Calculated properties

## hydroxylated monoclinic HfO2(-111), with 2.3 terminal OH and 2.3 bridging OH per nm², F atom (bonded to Hf of the surface) of reacted XeF2 (split into Xe (on Hf) and 2 × F (on Hf)), coverage 0.76 per nm²
PBEsol ΔSCF on r²SCAN+rVV10 geometries results
remark: its lab check passed, but had no case like this; other products may be lower
core-level F 1s binding energy (from the vacuum level of the adsorbate-free surface, calibrated to one measured line): 688.76 eV

## wurtzite GaN with Nd on 4.17% of the cation sites, stress-free, one quasi-random Ga46Nd2N48 cell, single domain
r²SCAN results
remark: not checked against measurements
piezoelectric constant e33: 0.78 C/m²
piezoelectric constant e31: -0.42 C/m²
piezoelectric constant e15: -0.31 C/m²
piezoelectric constant e31,f of a clamped film: -0.63 C/m²

## gas-phase dissociative electron attachment e⁻ + GaMe(OH)2 → GaMe(OH)⁻ + OH
ωB97M-V//ωB97X-D3(BJ) results
remark: not checked against measurements
thermochemical threshold energy at 0 K: 3.09 eV

## reaction TiCl* + H* → Ti* + HCl* on Si-terminated TiSi(210) (axes b < c < a)
optB88-vdW//rev-vdW-DF2 results
remark: this method puts whole depositions too far uphill
reaction energy (each species adsorbed separately): 2.32 eV

## W (110), bare, reaction Hf(MeCp)2Me(OMe) → Hf(MeCp)2(OMe)* + Me* (Hf(MeCp)2Me(OMe) = methoxo(methyl)bis(methylcyclopentadienyl)hafnium), 1.13 nm² cell
optB88-vdW//r²SCAN+rVV10 results
remark: not checked against measurements
reaction energy (from the separated reactants to the adsorbed products, with the surface annealed): -3.50 eV

## gaseous Co(iPrCp)2
ωB97M-V//PBE0-D3(BJ) results
remark: a ground state's spin is unsure
ground-state spin multiplicity: 2

## Ir(111) with its terrace covered by 1.0 Br per nm², etch step *Ir + *Br → IrBr(g) (the Ir is an adatom, and takes Br from the terrace), 1.02 nm² cell
r²SCAN+rVV10 results
zero-point correction to the activation barrier: -0.01 eV

## single layer of In2S3 adopting an α-In2Se3-type lattice, in a form with sixfold metals and the middle anion centred (AbCaB), on the polar form's lattice
r²SCAN results
remark: not checked against measurements
energy relative to the polar form: 77.23 meV per 5-atom cell

## Si cluster model Si(SiH3)F2-H undergoing Si-H oxidation by H2O2 in water, 3 further explicit waters, etchant at 1 mol/L, multistep oxidation
ωB97M-V/SMD//B3LYP-D4 results
remark: this method missed its lab check; probably too high, as this functional overestimates saddles with a long O-O bond
gas-phase electronic part of the Gibbs energy barrier at 25 °C: 6.0 kJ/mol
continuum solvation part of the Gibbs energy barrier at 25 °C: 40.2 kJ/mol
zero-point part of the Gibbs energy barrier at 25 °C: -2.3 kJ/mol
thermal enthalpy part of the Gibbs energy barrier at 25 °C: -1.8 kJ/mol
entropic (-TΔS) part of the Gibbs energy barrier at 25 °C: 55.1 kJ/mol

## dissociative electron attachment to gas-phase Sn(NH2)4 forming NH2⁻ and Sn(NH2)3
B2GP-PLYP-D3(BJ)//ωB97X-D3(BJ) results
remark: not checked against measurements
thermochemical threshold energy at 0 K: 2.44 eV

## single La impurity in hydrogenated a-SiC with 42% H, charge +1, mean over cells
r²SCAN results
remark: the glass is a bond-switching model
net spin moment (at the transition state of migration): 0 μB
distance from La to its nearest atom (at the transition state of migration): 2.12 Å
strain energy of the glass (at the transition state of migration): 5.63 eV

## a free-standing (110) film of 8 cation layers cut from tetragonal (P42/nmc) Hf0.5Zr0.5O2, indexed on a 3.6 × 3.6 × 5.2 Å cell, Hf and Zr in alternate planes, with 2 H2O taken up on each face per 26 Å² cell
one-shot HSE06 on r²SCAN+rVV10 orbitals and geometries results
remark: not checked against measurements
energy of the crystal that it was cut from relative to the bulk monoclinic (P21/c) phase: 125.9 meV per cation

## wurtzite Al0.67Sc0.33N in which Be replaces 6.25% of the cations and 2.08% of the N sites are left vacant for charge compensation, stress-free, one quasi-random Al29Sc16Be3N47 cell, single domain
GGA-PBEsol results
remark: the same calculation in r2SCAN+rVV10 missed its lab check
piezoelectric constant d33: 30.4 pm/V
piezoelectric constant d31: -10.7 pm/V
piezoelectric constant d15: -2.8 pm/V
piezoelectric constant d33,f of a clamped film (along c): 15.76 pm/V

## OH-terminated anatase TiO2(001) (4.7 terminal OH nm⁻²), O atom (in Cl2HOTi; bonded to H and Ti, and to Ti of the surface) of the adsorbed product of the step O-TiCl3* + H2O → O-TiCl2(OH)* + HCl (earlier: TiCl4 binds at O-H and loses Cl as HCl), coverage 0.78 per nm²
r²SCAN ΔSCF on r²SCAN+rVV10 geometries results
remark: its lab check passed, but had no case like this; the real surface's full reconstruction is left out; the product may have lower forms
core-level O 1s binding energy (from the vacuum level of the adsorbate-free surface, calibrated to one measured line): 537.61 eV
core-level O 1s binding-energy shift (relative to the substrate's own line): 1.96 eV
initial-state part of the O 1s shift (relative to the substrate's own line): 0.60 eV
final-state (screening) part of the O 1s shift (relative to the substrate's own line): 1.36 eV

## reaction SiClI(a) → SiCl(a) + I(a) on δ-Ni2Si(100), Ni termination, b < a < c axis convention
rev-vdW-DF2 results
remark: the saddle has no imaginary mode on a rigid slab
Si-I distance in the transition state (breaking bond): 4.60 Å
net Bader charge on the adsorbate in the transition state: 0.03 e
zero-point correction to the forward barrier: -0.01 eV

## non-crystalline In-Zn oxide of metal composition In:Zn = 1:3, O atom (bonded to 4 Zn; 3.00 Å from the defect) at interstitial H (charge -1; as H on metal; nearest metals Zn at 1.7 Å, Zn at 1.7 Å, Zn at 2.6 Å, In at 3.0 Å and Zn at 3.1 Å)
r²SCAN results
remark: not checked against measurements; a learned potential made the glass; usually not the lowest form at this charge; includes a lasting rearrangement of the glass; without the cell's charged background, about 0.2 eV higher per unit of positive charge; with the core hole its sign may differ
initial-state O 1s binding-energy shift (relative to its element's mean in the defect-free film): -0.16 eV
initial-state O 1s binding-energy shift (relative to the same atom without the defect): 0.26 eV

## the reaction TiBr4* + AlCl2* → AlBrCl2* + TiBr3* on Al-terminated γ-TiAl(110)
harmonic transition-state theory on r²SCAN+rVV10//rev-vdW-DF2 results
remark: the same calculation in rev-vdW-DF2 missed its lab check on barriers; the energy of spin polarization is rev-vdW-DF2's; the slab's lower magnetic state isn't used
log10 of the backward rate constant in s⁻¹ (300 °C, per site at unit coverages): 10.6

## isolated neutral Si–Pt atom pair, lowest electronic state found, positive if the Pt end is positive
scalar-relativistic r²SCAN results
dipole moment (2 Å apart): -0.78 D

## bare monoclinic ZrO2(-111), O atom (bonded to H and C, and to Zr of the surface) of intact adsorbed HCOOH, coverage 0.75 per nm²
PBEsol ΔSCF on r²SCAN+rVV10 geometries results
remark: its lab check passed, but had no case like this; at best metastable, as a reacted form is lower
core-level O 1s binding energy (from the vacuum level of the adsorbate-free surface, calibrated to one measured line): 538.53 eV
core-level O 1s binding-energy shift (relative to the substrate's own line): 3.19 eV

## glassy GeS2, one H2 molecule
transition-state theory on r²SCAN+rVV10 results
remark: not checked against measurements; a learned potential made the glass; uncertain by an order of magnitude or more; a real film may be far more permeable; in some cells the top is approximate, as no saddle converged, or one of the path's saddles is unconfirmed, so the barrier may be too low
log10 of the permeability in mol/(m s Pa) (dilute gas, 25 °C, median over 5 cells): -17.0
log10 of the permeability in mol/(m s Pa) (dilute gas, 200 °C, median over 5 cells): -15.3
log10 of the permeability in mol/(m s Pa) (dilute gas, 400 °C, median over 5 cells): -14.4

## NiAl (nickel monoaluminide) in #221, W substituting for Al at the (112) antiphase boundary, with a shift of 1/2[11-1]
r²SCAN results
remark: not checked against measurements
segregation energy (on the site nearest the fault plane, negative if bound): -0.541 eV

## bare Rh(111), reaction MoF6 → MoF5* + F* (dissociative adsorption), 0.99 nm² cell
rev-vdW-DF2//r²SCAN+rVV10 results
remark: r2SCAN+rVV10 missed its lab check on barriers; its electronic state is in doubt; r2SCAN+rVV10's magnetism here may be an artefact
activation barrier (from the adsorbed state): 0.42 eV
transition-state energy (relative to the separated reactants): -0.45 eV
reverse barrier: 0.05 eV
overall barrier (largest rise from any state to a later one): 0.42 eV

## the gas-phase dissociative electron attachment e⁻ + SiH3(OiPr) → SiH2(OiPr)⁻ + H
B2GP-PLYP-D3(BJ)//ωB97X-D3(BJ) results
remark: not checked against measurements
thermochemical threshold energy at 0 K: 2.66 eV

## breakup of the free negative ion GeCl2Br2⁻ into GeClBr2 and Cl⁻ fragments
ωB97M-V//ωB97X-D3(BJ) results
remark: not checked against measurements
dissociation energy at 0 K: 2.28 eV